vapor-phase conversion of In(CH3)3 and Si2H6 into InH(CH3)2 and CH3SiH2SiH3 by exchange of ligands; transition-state theory with Eckart tunneling on ωB97M-V//ωB97X-D3(BJ) (remark: not checked against measurements); log10 of the per-collision reaction probability at 100 °C in the high-pressure limit -22.7; log10 of the per-collision reaction probability at 200 °C in the high-pressure limit -19.2; log10 of the per-collision reaction probability at 300 °C in the high-pressure limit -16.8; log10 of the per-collision reaction probability at 400 °C in the high-pressure limit -15.1
clean Co(0001), reaction CoCp2 → Co(C5H5)* + C5H5* (CoCp2 = bis(cyclopentadienyl)cobalt) at a full inhibitor layer of (dimethylamino)trimethylsilane (bound by SiMe3(NMe2) → SiC5H14N* + ½ H2; 2.0 per nm²), less one molecule per cell,, 1.47 nm² cell; rev-vdW-DF2//r²SCAN+rVV10 (remark: not checked against measurements; the inhibitors move aside, over an unknown barrier); energy of the adsorbed products relative to the separated reactants -1.99 eV